| Formula | System | Functional | Remark | Quadrupole coupling C_Q of ⁷¹Ga [MHz] |
|---|---|---|---|---|
| amorphous form of InGaZnO4 | Ga atom (bonded to 4 O; 2.99 Å from the defect) at interstitial H (charge +1; as a hydroxyl; nearest metals Ga at 2.4 Å, Zn at 2.5 Å, Zn at 2.7 Å, Zn at 2.8 Å and Ga at 2.9 Å) | LAK on r²SCAN geometries | such values missed their lab check; a learned potential made the glass; includes a lasting rearrangement of the glass | 22.2 |